Computed values

Compound, Symmetry, Case, Theory, net atomic charge from Bader analysis for one N atom 2.0 Å from the center of the defect [e], Mean QTAIM charge q(N) of 2 atoms 2.1 Å from the centre of the defect [e], Mean QTAIM charge q(N) of 3 atoms 3.0 Å from the centre of the defect [e], Mean QTAIM charge q(Si) of 2 atoms 3.2 Å from the centre of the defect [e], net atomic charge from Bader analysis for one N atom 3.4 Å from the center of the defect [e], Mean QTAIM charge q(Si) of 2 atoms 3.5 Å from the centre of the defect [e]
β-Si3N4, P63/m, "Ge on Si's site next to a vacancy of N, charge +3, on the N site with 3 Si at 1.73 Å", r²SCAN, -1.99, -2.00, -2.32, 2.98, -2.32, 3.12